When RuSn4(1 1 0) (Ccce) (10.9 Å film) is calculated with DFT (r2SCAN) (remark: doubtful: the cells may differ in a second way, such as a distortion that only some of them made, so their differences needn't come from the stated change), the DOS near E_F (about ±0.2 eV) is 0.492 states/eV per atom. We ran HISS on HfTi2Se(1 1 0) (Cmcm) (9.9 Å film) and found that its DOS near E_F (about ±0.2 eV) is 0.345 states/eV per atom. When Zr2IrP (P21/m) is calculated with BEEF-vdW, the DOS near E_F (about ±0.2 eV) is 0.727 states/eV per atom. We ran hybrid DFT (HSE06) on Nb2Se(1 0 0) (C2/m) (13.9 Å film) and found that its DOS near E_F (about ±0.2 eV) is 0.350 states/eV per atom. We ran r2SCAN+SOC on La3Pt3Ge(0 1 0) (P-1) (10.9 Å film) and found that its DOS near E_F (about ±0.2 eV) is 0.727 states/eV per atom. When a slab cut parallel to the (100) plane of TaNb2W2Mo (about 10 Å thick (on the ordered crystal's own axes), with Co for the outermost Mo) is calculated with hybrid DFT (HSE06), the DOS near E_F (about ±0.2 eV) is 0.620 states/eV per atom, the spin polarisation in the vicinity of the Fermi level is -0.53 % and the max. atomic spin moment m_s is 1.903 μB. We ran PBEsol+D3(BJ) on UPdSn(10-10) (P63/mmc) (4.3 Å film) and found that its DOS near E_F (about ±0.2 eV) is 1.979 states/eV per atom, its spin polarisation in the vicinity of the Fermi level is 48.20 % and its max. atomic spin moment m_s is 2.276 μB. We ran DFT (r2SCAN) on RuPtNi2Al2(1 1 0) (P4mm) (3.9 Å film) and found that its DOS near E_F (about ±0.2 eV) is 0.789 states/eV per atom.